{"formula": "one N2 molecule on free-standing graphene with a divacancy whose 4 rim atoms are replaced by O", "xc": "transition-state theory on rev-vdW-DF2 on r2SCAN+rVV10 geometries", "remark": "not checked against measurements; rough, by a factor of ten or more; no tunnelling", "decadic logarithm of the sheet penetration rate (s⁻¹ per opening, from free gas at 1 bar, 25 °C)": -72.7, "decadic logarithm of the sheet penetration rate (s⁻¹ per opening, from free gas at 1 bar, 400 °C)": -29.7}